Calculations on a (11-20) film of InBP2 (thickness ≈ 7 Å, indices referred to the ordered cell, N substituted for the outermost P) with DFT-PBE yield an ionization potential of 4.6 eV.
Calculations on sulfur-site arsenic (AsS) in AgInSSe (space group R3m) (substitution level 1/7) with SevenNet-l3i5 (machine-learned potential) yield a ΔE_sub of 0.9 eV.
Calculations on aluminum-site silicon (SiAl) (site 2 of 4) in IrAl (space group P3m1) ((0001)-oriented, in-plane biaxial strain of -3%, 1 of 16 sites doped) with TPSS (remark: doubtful: it includes the strain energy of another functional's geometry) yield a ΔE_sub of 0.5 eV.
With DFT-PBEsol, we obtain for the (11-20) surface of BAlAsBi (space group R3m) (7.9 Å film) an ionization potential of 4.7 eV.
Calculations on a (001) film of Fe3Ni2 (t_film ≈ 13 Å, surface ∥ parent {100}_tet) with r2SCAN+rVV10 yield a total magnetic moment per atom of 2.0 μ_B/atom.
With PET-OMat-S (machine-learned potential), we obtain for a (1 1 1) slab of Cu3Au-type VPt3 (slab thickness = 6.7 Å) an E_surf of 1.6 J/m².
Calculations on ordered SnS0.25Se0.5Te0.25 (space group Pmmm) with DFT-PBEsol yield a heat of formation of -0.4 eV per atom.
Calculations on a (0001) slab of corundum-type dirhodium trioxide (slab thickness = 4.6 Å) with optB88-vdW (remark: doubtful: so small a gap may close between the k-points) yield a calculated band-gap energy of 0.1 eV. Experimentally, bulk Rh2O3 (I, R-3c) has a band gap of 1.4 eV.
Calculations on In6N5P (space group P3m1) with DFT-PBEsol yield a DOS within ~0.4 eV of E_F of 0.065 states/eV per atom.
Calculations on BaSr2O3 (space group P-3m1) with DFT-PBE (remark: doubtful: it includes the strain energy of another functional's geometry) yield a heat of formation of -2.6 eV per atom.
With PW91, we obtain for Pd3PtAl3Ge (space group R3) a calculated band-gap energy of 0.0 eV.
Calculations on a (0001) film of magnesium titanium trioxide (roughly 9 angstroms thick) with DFT-HSE06 yield a calculated smallest direct gap of 3.695 eV.
With DFT-PBEsol, we obtain for a (11-20) slab of ordered Ca0.5Ba0.5S (space group R-3m) (slab thickness = 6.3 Å) a conduction band minimum below the vacuum level of 2.3 eV.
With DFT-PBE, we obtain for a (11-20) slab of InGaMgO4 (space group R3m) (slab thickness = 8.4 Å) a conduction band minimum below the vacuum level of 4.1 eV.
Calculations on a (1 1 0) slab of fluorite-type cobalt disilicide (space group Fm-3m) (slab thickness = 15.0 Å) with DFT-PBEsol yield a vacuum work function of 5.0 eV. As measured, CoSi2 (Fm-3m) has a work function of 4.4 eV.
With DFT-r2SCAN, we obtain for a (001) film of TaB (about 8 Å thick, with W for the outermost Ta) a vacuum work function of 4.1 eV.
Calculations on a (1 1 0) slab of CsCl-type caesium hydride (slab thickness = 10.9 Å) with DFT-PBE yield an E_surf of 0.1 J/m².
Calculations on CoPtSi2 (space group Pmc2_1) with DFT-PBEsol yield a DOS within ~0.4 eV of E_F of 0.251 states/eV per atom.
Calculations on oxygen-site nitrogen (NO) (site 1 of 2) in ordered Ga0.5Al1.5O3 (space group R3) (substitution level 1/24) with DFT-PBEsol yield a total magnetic moment per cell of 1 μB and a maximum spin magnetic moment on a single atom of 0.500 μB.
Calculations on NiRuSi4 (space group P4/mmm) with SevenNet-0 (machine-learned potential) (remark: doubtful: the cell and its end members may not have kept one structure) yield an enthalpy of mixing ΔH_mix from the Fm-3m end members NiSi2 and RuSi2 of -55.36 meV/atom.
With DFT-PBE, we obtain for a sheet of ordered Sn0.25Ge0.75S a calculated band-gap energy of 1.6 eV.
With DFT-r2SCAN, we obtain for I substituting for Se in MnSe (space group R-3m) (1 in 14) a calculated max. energy gap near E_F of 1.557 eV and a calculated gap between the highest occupied and lowest unoccupied levels of 0.000 eV. Experimentally, undoped MnSe (NaCl type, Fm-3m) has a band gap of 2.5 eV.
Calculations on Pt4Ni2Si3 (space group Amm2) with DFT-PBE (remark: doubtful) yield a unit cell dimension b of 10.71 Å.
Calculations on W2MoSi6 (space group C2/m) with DFT-PBE yield an a of 8.513 Å, a unit cell dimension b of 3.227 Å, a unit cell dimension c of 9.684 Å, a theoretical density of 8.528 g/cm³, a mean nearest-neighbour (NN) spacing of 2.612 Å and a cell angle beta (conventional cell) of 112.3 deg.
Calculations on PbSnSTe (space group R3m) with DFT (LDA) yield a calculated band-gap energy of 0.2 eV.
Calculations on a neutral selenium-site vacancy (VSe) in a sheet of WSeTe (periodic cell with 36 atoms) with PBE0@PBE yield a calculated max. energy gap near E_F of 2.326 eV and a calculated gap between the highest occupied and lowest unoccupied levels of 2.326 eV.
Calculations on RuIr (space group P4/mmm) with DFT-PBE yield a theoretical density of 17.23 g/cm³, a mean nearest-neighbour (NN) spacing of 2.712 Å, an average distance d_avg from Ir to the 12 nearest atoms of 2.714 Å and an average distance d_avg from Ru to the 12 nearest atoms of 2.714 Å.
Calculations on ZrSiC2 (space group R3m) with DFT (LDA) yield a hole effective mass (harmonic mean over directions) of 0.727 m_e.
Calculations on thallium-site magnesium (MgTl) in LiCa2Tl (space group Fm-3m) (substitution level 1/8) with DFT-PBE (remark: doubtful: it includes the strain energy of another functional's geometry) yield a ΔE_sub of 1.0 eV.
With rev-vdW-DF2, we obtain for a (1 1 0) slab of chalcopyrite zinc tin antimonide (slab thickness = 4.5 Å) an ionization potential of 4.9 eV.
Calculations on a (010) film of ScInN2 (about 9 Å thick, with Y for the outermost Sc) with DFT-HSE06 yield a calculated band-gap energy of 2.3 eV.
With SCAN, we obtain for ScAuGe (space group F-43m) a CBM effective mass of 0.67 m_e.